Calculated properties

monoclinic Ca1 O5 V2 in P2_1/m, chlorine incorporated on the oxygen sublattice (next to 3 V), sublattice concentration 1/20
functional: r²SCAN
substitutional energy: 4.27 eV

BaRuO4 in P21/c, F substituting for O (site 4 of 4), 1 in 16
functional: SevenNet-l3i5+D3(BJ) (machine-learned potential)
substitutional energy: -1.26 eV

rhombohedral Al2 As5 B1 In2 in R3m, (11-20) slab, film 6.0 angstroms in thickness
functional: HISS
calculated band gap: 0.84 eV

tetragonal Br4 Cs2 I2 Th1 in I4/mmm
functional: HSE
electron band mass: 1.15 m0

monoclinic Au1 In2 Pd8 in C2/m
functional: r²SCAN+SOC
density of states N(E) averaged over approximately E_F ± 0.4 eV: 0.568 states/eV per atom

tetragonal In1 Pd2 Tb2 in P4/mbm
functional: HSE
calculated band gap: 0.00 eV

tetragonal La2 Pd5 Si2 in P4/mmm, neutral lanthanum vacancy defect (12-fold site), supercell of 36 atoms
functional: GGA-PBEsol
density of states N(E) averaged over approximately E_F ± 0.4 eV: 0.544 states/eV per atom

L12 Ni3Ge, manganese incorporated on the germanium sublattice, sublattice concentration 1/8
functional: BEEF-vdW
density of states N(E) averaged over approximately E_F ± 0.4 eV: 0.814 states/eV per atom
spin polarisation of the electronic states near the Fermi level: -1.94 %
M_tot per cell: 5.931 μB
largest single-site spin moment (m_max): 3.342 μB